Simulation summary

crystal, case, theory, remark, "transition-state energy relative to that on the clean surface, both referenced to the gas phase [eV]"
"RuCl4* → RuCl3* + Cl* over RuSi(110) in the CsCl structure type, Ru/Si-terminated, carrying 4.1 N(CH3)2/nm²", surface cell area 0.97 nm², RPBE//rev-vdW-DF2, "the saddle has no imaginary mode on a rigid slab; the surface itself rearranges; the layer rearranges into a higher form than its reference, and a lower one may exist", 3.58
"loss of one H atom from adsorbed Ru(CH2CHCHCH2)(CO)3 to the Ru(0001) surface, leaving Ru(CH2CHCHCH)(CO)3* and H*, at a CO precoverage of 7.5 per nm²", surface cell area 1.59 nm², optB88-vdW//rev-vdW-DF2, the same calculation in rev-vdW-DF2 missed its lab check on clean surfaces' barriers; it binds differently on the clean surface, 1.80
"loss of one F atom from adsorbed MoF6 to the Mo(110) surface, leaving MoF5* and F*, at a CH3 precoverage of 3.6 per nm²", surface cell area 1.12 nm², r²SCAN+rVV10//rev-vdW-DF2, the same calculation in rev-vdW-DF2 missed its lab check on clean surfaces' barriers; the saddle is mainly another motion than the bond's breaking; the clean surface's value is doubtful; further bonds break past the saddle, -0.25
reaction AlH3(N(CH3)3)* → AlH3* + N(CH3)3* on Al/Ni-terminated NiAl(110) precovered with 3.0 Me-amd per nm², "1.64 nm² cell, Me-amd: N,N'-dimethylacetamidinate", rev-vdW-DF2, this method missed its lab check on clean surfaces' barriers; getting through the layer probably has a higher barrier; it binds differently on the clean surface; the clean surface's cell may differ in width; the clean surface's value is doubtful, 1.36
the reaction Si3H8* → SiH3SiHSiH3* + H* on Si-terminated NbSi2(10-12) precovered with 13.7 Si per nm², 1.53 nm² cell, r²SCAN+rVV10//rev-vdW-DF2, the same calculation in rev-vdW-DF2 missed its lab check on clean surfaces' barriers; the layer has a lower arrangement that the search missed; it binds differently on the clean surface, 1.46
SiCl4* dissociating to SiCl3* + Cl* on Ni/Si-terminated NiSi(111) at 1.3 iPr-amd/nm², "1.54 nm² cell, iPr-amd: N,N'-diisopropylacetamidinate", r²SCAN+rVV10//rev-vdW-DF2, the same calculation in rev-vdW-DF2 missed its lab check on clean surfaces' barriers; DFT didn't follow the whole path; the clean surface's cell may differ in width, -0.14
reaction SiHCl3* → SiCl3* + H* on Si-terminated PtSi(011) (axes b < a < c) precovered with 17.7 Pt per nm², surface cell area 1.58 nm², optB88-vdW//rev-vdW-DF2, the same calculation in rev-vdW-DF2 missed its lab check on clean surfaces' barriers; the clean surface was searched harder than the layer; the saddle is mainly another motion than the bond's breaking; it binds differently on the clean surface, -0.58
surface step SiH2I2* → SiHI2* + H* on the Si-terminated (011) facet of MnP-structured RhSi (axis convention b < a < c) at 12.6 Si/nm² precoverage, surface cell area 1.58 nm², optB88-vdW//rev-vdW-DF2, the same calculation in rev-vdW-DF2 missed its lab check on clean surfaces' barriers; the search may have missed a lower arrangement of the layer; it binds differently on the clean surface; the clean surface's value is doubtful, 0.35